Computed values

- B at the Σ11 (332)[1-10] symmetric tilt grain boundary in bcc W, interstitial, 4.25 solute atoms per nm²: r2SCAN + Landauer transport (remark: this method missed its lab check on pure metals' clean boundaries; the functionals differ widely on the added resistance; may not be converged) change in specific resistance relative to the clean grain boundary 0.040 fΩ m², resistance–area product (RA) 1.78 fΩ m², mean electron reflection probability 59.9 %, areal Landauer conductance 0.3363 ×10¹⁵ S/m²
- C replacing O, plus added H, near the interface of an amorphous HfO$_{2}$ layer on amorphous InGaZnO$_{4}$, 1.0 Å deep in a-InGaZnO$_{4}$, measured from interface 2: DFT (r2SCAN) (remark: one site in one model; a metastable level in HSE06; the glass itself may hold the carrier; the same calculation in HSE06 missed its lab check) E$_{t}$ − E$_{v}$ (+2/+1), a-InGaZnO$_{4}$ 1.49 eV, E$_{t}$ − E$_{v}$ (0/-1), a-InGaZnO$_{4}$ 1.38 eV
- a shorted capacitor of tetragonal (P4mm) PbZr0.5Ti0.5O3 (001) between Rh-ended RhAl(001) electrodes, 16 cation planes thick, ending in (Zr,Ti)O2 below and PbO above, ordered alloy, CsCl-type RhAl strained to fit the film, abrupt single-domain model, at the top electrode: PBEsol with a finer k-mesh on r2SCAN+rVV10 geometries (remark: the same calculation in r2SCAN+rVV10 missed its lab check; the electrode is strained by up to 5.2%; a band edge is near the Fermi level in r2SCAN+rVV10, so carriers may spill into the film; includes any change in the interface's bonding) n-type Schottky barrier for P away from the electrode relative to P toward it 0.55 eV
- hafnon (hafnium silicate), Sc dopant on a Hf site (Sc$_{\mathrm{Hf}}$), Δμ$_{i}$ = 0 for all elements, relative to the elemental phases: hybrid DFT (HSE06) (remark: a lower state may be missing; a hybrid suits this metal reservoir poorly; not checked against measurements) formation energy (E$_{F}$ = E$_{g}$/2) 0.57 eV, q minimizing the formation energy E$_{f}$(q) at E$_{F}$ = E$_{g}$/2 above the VBM -1 e, E$_{f}$(q = +1, E$_{F}$ = E$_{VBM}$) 3.07 eV, E$_{f}$(q = -1, E$_{F}$ = E$_{VBM}$) 4.19 eV
- cubic intermetallic Zr$_{3}$Al (space group Pm$\bar{3}$m, no. 221), C–vacancy defect pair (C$_{\mathrm{i}}$–V$_{\mathrm{Zr}}$): DFT (r2SCAN) (remark: not checked against measurements; probably only metastable against splitting into two defects) E$_{f}$ − E$_{f}$,min for C sites, Zr-rich limit bounded by zero native defect formation energy 2.80 eV, E$_{f}$ − E$_{f}$,min for C sites, Al-rich limit bounded by zero native defect formation energy 2.37 eV, formation energy relative to the most stable C site, at the midpoint of the chemical potential range 2.58 eV
- H_i defect in amorphous In-Sn oxide, cation ratio In:Sn = 5:1, charge state q = +1, hydroxyl with r(O–In) = 2.18, 2.22, 2.32 Å and r(H···O) = 1.52 Å to the next O: DFT (r2SCAN) (remark: a learned potential made the glass; this method's wavenumbers just missed their lab check) harmonic O–H stretch wavenumber 2529 cm⁻¹, bond length d(O-H) 1.028 angstrom, Bader net charge on hydrogen 0.63 e
- ordered Hf$_{0.5}$Zr$_{0.5}$O$_{2}$ (space group Pc, no. 7), La–Mg defect pair (La$_{\mathrm{Hf}}$–Mg$_{\mathrm{Hf}}$), polar orthorhombic phase, Hf and Zr in alternate (001) planes, charge 0, spin 1/2, about C1 symmetry, nucleus: La with 8 O at 2.20 to 2.98 Å, part of the defect, 4.46 Å from the atom with the most spin: r2SCAN on HSE06 geometries (remark: a lower, rearranged state exists; the isotropic part lacks core polarization) ¹³⁹La isotropic hyperfine coupling constant 0.62 MHz, anisotropic ¹³⁹La hyperfine coupling constant b (A∥ = a + 2b) 0.72 MHz
- alpha-alumina, Ge–Y defect pair (Ge$_{\mathrm{Al}}$–Y$_{\mathrm{Al}}$), charge -1, atom: O with 2 Al at 1.80 to 1.92 Å, 1 Y at 2.05 Å and 1 Ge at 2.16 Å, 2.0 Å from the defect: r2SCAN ΔSCF (remark: such values missed their lab check) change in oxygen 1s binding energy from its perfect-crystal value -1.37 eV, initial-state term of ΔE$_{B}$(O 1s) (defective minus perfect crystal) -0.89 eV, final-state contribution to the O 1s core-level shift relative to the perfect crystal -0.48 eV
- amorphous In-Zn mixed oxide with a molar In-to-Zn ratio of 1:3, 11 non-hydroxyl O atoms (those within 4 Å of the defect) at interstitial H (charge +1; as a hydroxyl; nearest metals Zn at 2.4 Å, In at 2.5 Å, Zn at 2.5 Å, In at 2.6 Å and Zn at 3.0 Å): DFT (r2SCAN) (remark: not checked against measurements; a learned potential made the glass; without the cell's charged background, about 0.2 eV higher per unit of positive charge) average O 1s XPS binding-energy shift (initial-state approximation, referenced to the same atoms without the defect) 0.04 eV
- 4H-SiC(000-1), with one H on each top C atom, after adsorbing 24.4 O per nm², 0.98 nm² cell: rev-vdW-DF2//r2SCAN+rVV10 (remark: a rebuilt layer, which a real surface needn't reach; on the hexagonally stacked one of this polytype's two terraces; r2SCAN+rVV10 missed its lab check on level shifts) shift of the vacuum level from the unmodified surface, relative to the potential deep in the slab 0.92 eV
- amorphous Ga-Zn mixed oxide with a molar Ga-to-Zn ratio of 2:1, O atom (neighbours Ga at 1.81 Å (which has 4 O), Ga at 1.92 Å (4 O), Zn at 2.05 Å (3 O); 2.45 Å from the defect) at interstitial H (charge -1; as H on metal; nearest metals Zn at 1.6 Å, Ga at 1.9 Å, Ga at 2.9 Å, Ga at 2.9 Å and Ga at 3.0 Å): HSE06 ΔSCF on r2SCAN geometries (remark: not checked against measurements; a learned potential made the glass; usually not the lowest form at this charge; without the cell's charged background, about 0.2 eV higher per unit of positive charge) ΔBE(O 1s) relative to the O mean in the defect-free film -0.89 eV
- Ir(111) surface with a 1/4 ML (2×2) oxygen overlayer in fcc hollow sites, Cl atom (bonded to Ga, and to Ir of the surface) of intact adsorbed GaCl3, at a coverage of 0.98/nm²: PBEsol ΔSCF on r2SCAN+rVV10 geometries (remark: its lab check passed, but had no case like this; at best metastable, as a reacted form is lower) binding energy of the Cl 2p3/2 photoemission line (zero at the Fermi level, calibrated using one measured line) 198.58 eV
- an extra Ni atom in amorphous Al3O3N, charge -1, Fermi level at mid-gap, mean over cells' lowest sites: r2SCAN+rVV10 on r2SCAN geometries (remark: not checked against measurements; a learned potential made the glass) solution energy relative to bulk Ni 3.75 eV, E$_{sol}$ (ref. free Ni atom) -1.09 eV
- Bi-doped anatase TiO$_{2}$ with 1 Bi on the Ti sublattice and 1 H at interstitial sites per 16 f.u., most favorable arrangement found, cell and ions relaxed, space group Pm, axes referred to ideal anatase, a ≤ b: PBEsol on r2SCAN+rVV10 geometries (remark: not checked against measurements) ⟨Z*$_{aa}$⟩ of O -3.18 e, bb component of the Born effective charge tensor averaged over O sites -3.08 e, mean Z*$_{cc}$(O) -2.76 e, ⟨Z*$_{aa}$⟩ of H 0.68 e, bb component of the Born effective charge tensor averaged over H sites 0.43 e, mean Z*$_{cc}$(H) 0.36 e
- bare Ge(100) slab with p(2×2) dimer buckling, surface Ge atom (bonded to 3 Ge, and to C of the adsorbate; 0.3 Å below the adsorbate-free surface's top heavy atom; Ge-Ge 2.47 to 2.57 Å, Ge-adsorbate C 1.99 Å) beside the adsorbed product of the step ZnEt* → Zn* + Et* (earlier: ZnEt2 dissociates at its bond to Et), at a coverage of 0.78/nm²: PBEsol ΔSCF on r2SCAN+rVV10 geometries (remark: its lab check passed, but had no case like this; a 3p hole stands in for the 3d one; the product may have lower forms) Ge 3d5/2 BE (vs. E$_{vac}$ of the adsorbate-free surface, one-point calibration to experiment) 33.64 eV, Ge 3d5/2 BE shift from the substrate signal -0.19 eV
- gas-phase abstraction channel Ru(cymene)(tmm) + CH$_{3}$ → Ru(cyclo[C(CH(CH$_{2}$)(CH$_{3}$))CHCHC(CH$_{3}$)CHCH])(tmm) + CH$_{4}$, cymene: p-cymene, tmm: trimethylenemethane: ωB97M-V//ωB97X-D3(BJ) (remark: this method missed its lab check on transition metals' reaction enthalpies) enthalpy change from reactants to products at 298 K -15.4 kJ/mol, Δ$_{r}$G(100 °C, 1 bar) -14.9 kJ/mol, Δ$_{r}$G(200 °C, 1 bar) -14.8 kJ/mol, Δ$_{r}$G(300 °C, 1 bar) -14.6 kJ/mol, Δ$_{r}$G(400 °C, 1 bar) -14.4 kJ/mol
- diamond cubic silicon, Se–Sn defect pair (Se$_{\mathrm{Si}}$–Sn$_{\mathrm{Si}}$), charge +1, spin 1/2, about C3v symmetry, nucleus: Sn with 3 Si at 2.52 Å and 1 Se at 2.71 Å, part of the defect, 4.15 Å from the atom with the most spin: hybrid DFT (HSE06) (remark: probably depends on the cell's size; the isotropic part lacks core polarization) smallest-magnitude principal value of the ¹¹⁹Sn hyperfine tensor 46.8 MHz, intermediate-magnitude principal value of the ¹¹⁹Sn hyperfine tensor 46.8 MHz, tin-119 hyperfine tensor eigenvalue with the largest absolute value -101 MHz
- amorphous In-Ga mixed oxide with a molar In-to-Ga ratio of 1:2, O atom (bonded to 3 Ga at 1.89 to 1.93 Å), non-defective cell, melt-quench realization 4: LAK on r2SCAN geometries (remark: such values missed their lab check; a learned potential made the glass) ¹⁷O quadrupolar coupling constant C_Q 5.89 MHz
- (0001) surface of β-Si$_{3}$N$_{4}$ bearing 6.0 NH$_{2}$ and 6.0 NH per square nanometer, band of the Si-N stretch of NH2 bonded to Hf and Si (3 modes per cell) at the reacting site after the step N-H* + HfI4 → N-HfI3* + HI, A$_{cell}$ = 1.5 nm²: rev-vdW-DF2 (remark: not checked against measurements; the product may have lower forms) infrared intensity per cell for polarization perpendicular to the surface 120 km/mol
- thermal ALD of MoSi$_{2}$ by sequential MoCl$_{5}$, then SiHCl$_{3}$, then H$_{2}$ exposures on Mo/Si-terminated tetragonal-phase MoSi$_{2}$(110), doses: 10 Pa for 2 s then 100 Pa for 10 s then 100 Pa for 10 s, with 5 s purges: a mean-field microkinetic model on optB88-vdW//rev-vdW-DF2 (worse than guessing on published processes) (remark: this model missed its lab check; some by-products' volatility is assumed; self-limited growth; the amount may depend on the film's assumed reach) net per-cycle Mo growth at 300 °C 0.25 atoms/nm², net per-cycle Si growth at 300 °C 0.49 atoms/nm², net per-cycle Mo growth at 400 °C 5.8 atoms/nm², net per-cycle Si growth at 400 °C 12 atoms/nm²
- hydroxylated β-Ga2O3(010), with 5.8 terminal OH and 5.8 bridging OH per nm², reaction OH* + H2S → SH* + H2O (surface group's replacement), 1.37 nm² cell: r2SCAN+rVV10 (remark: not checked against measurements; the barrier may be largely the molecule's release from another site) surface reaction barrier from the adsorbed reactant, E$_{act}$ 0.36 eV, apparent barrier referenced to separated reactants -0.25 eV, barrier for the back reaction of the adsorbed products 0.44 eV, energetic span of the reaction path, desorption included (largest rise from any state to a later one) 0.54 eV
- amorphous SiO$_{2}$ with fluorine, reconstructed, one impact of a neutral 25 eV F atom, normal incidence, impact parameters 0.56 Å to F (1.4 Å deep) and 0.92 Å to Si (2.3 Å deep), slab at 0 K, depth measured from the topmost host atom, positive inward: r2SCAN molecular dynamics (remark: one trajectory, not a mean; a learned potential made the glass) lattice kinetic energy of the slab at time 41.7 fs 16.23 eV, lattice kinetic energy of the slab at time 100.2 fs 5.97 eV, lattice kinetic energy of the slab at time 143.5 fs 7.32 eV, lattice kinetic energy of the slab at time 160.8 fs 7.79 eV, lattice kinetic energy of the slab at time 220.7 fs 6.02 eV
- amorphous In-Ga-Zn oxide (In:Ga:Zn = 3:1:1), Zn atom (bonded to 4 O at 1.87 to 2.05 Å), defect-free, quenched sample 7: r2SCAN with semicore states (remark: such values missed their lab check; a learned potential made the glass) ⁶⁷Zn NQCC (C_Q) -27.8 MHz
- cubic platinum dialuminide (PtAl$_{2}$) (space group Fm$\bar{3}$m, no. 225), freestanding 1.25-nm-thick (110)-oriented thin film, 6-atomic-layer film with current flowing along [001] at 300 K: RPBE on rescaled r2SCAN geometries (remark: not checked against measurements) width-normalized ballistic conductance 12.3 G₀/nm, ballistic Landauer conductance per cross-sectional area G/A 0.751 ×10¹⁵ S/m², ballistic conductance per unit area relative to bulk 0.836, relative conductivity σ/σ$_{bulk}$ (constant-τ approximation, same τ for both) 0.647